Simulation summary

According to r2SCAN+SOC, O₆Pt₃Tc [Cmmm] has a D(E) averaged from about 0.2 eV below to about 0.2 eV above EF of 0.327 states/eV per atom.
At the HSE06 level, CdBH5 [C2/c] (-1.5% biaxial strain in the (001) plane) shows an a-axis length of 6.652 Å, a unit-cell edge length b of 7.283 Å, a lattice constant c of 6.660 Å, a crystallographic density Dx of 2.971 g/cm³, a mean nearest-neighbour (NN) spacing of 1.401 Å and a d_min(Cd–first shell) of 1.837 Å.
According to HSE06+D3(BJ), C₄O₆ [P2₁/c] has an onset of the high-absorption region (α ≥ 10/μm) of 5.282 eV, an optical reflectance for 589 nm light of 6.979 %, a 589 nm refractive index of 1.718, an imaginary refractive index (589 nm) of 0.000, a 193 nm refractive index of 1.737 and an imaginary refractive index (193 nm) of 0.028.
At the AM05 level, Al₂GaN₆Sc₃ [Cm] (+1.6% uniaxial deformation along [001]) shows a theoretical E_gap of 2.30 eV.